Computed values

Q: What does r²SCAN give for an O vacancy (charge +2) in amorphous Ga-Zn-O with Ga:Zn = 2:1 (remark: not checked against measurements; a learned potential made the glass; with the core hole its sign may differ; some sites include a lasting rearrangement of the glass)?
A: The site-to-site 1σ variation in the initial-state O 1s CLS for 34 sites, each an average over O within 4 Å of the defect, relative to the same atoms without the defect is 0.14 eV.

Task: estimate the r²SCAN result for an O vacancy holding two H (charge +2) in amorphous In-Ga oxide (In:Ga = 3:1) (remark: not checked against measurements; a learned potential made the glass; with the core hole its sign may differ; some sites include a lasting rearrangement of the glass).
Answer: 1σ scatter in the initial-state O 1s XPS binding-energy shift among 8 sites, each averaged over the O within 4 Å of the defect other than hydroxyl O, relative to the same atoms without it 0.07 eV